DFT-r2SCAN predicts that Fe3Pd (Fm-3m) has a net spin moment of 2.31 Bohr magnetons per atom.